First-principles data

GGA-PBEsol predicts that tetragonal Pb₂C (I-4m2) has a density of states within about 0.2 eV of the Fermi level of 0.506 states/eV per atom.

SevenNet-l3i5 (machine-learned potential) predicts that HfZnNiAl (F-43m) has a lowest optical phonon at the zone centre (negative if imaginary) of 104.6 cm⁻¹.

HSEsol gives Hf5InPt4 (C2/m) a volume of 20.6 Å³ per atom.

r²SCAN gives trigonal MgYNi₂Si₂ (P-3m1) an energy of formation of -0.66 eV per atom.